* Na4SnS4 [P-421c], +1% uniaxial strain along [110]: DFT (PBE) mean ε_trans -0.176 %
* tetragonal ZnSe (zinc(II) selenide) [P4/nmm]: HSE06 hybrid DFT calculated bandgap 2.62 eV [experimental value: ZnSe (F-43m): band gap = 2.58 eV (298 K, direct)]
* rhombohedral ordered In0.5Al0.5Sb [R3m], -0.75% biaxial strain parallel to (0001): DFT (PBEsol) volume per atom 31.5 Å^3/atom
* orthorhombic ordered GaTe0.25Se0.25S0.5 [Ama2]: r2SCAN meta-GGA hole effective mass mh* harmonically averaged over directions 0.508 m_0, energy relative to the Fmm2 ordering -0.264 meV per atom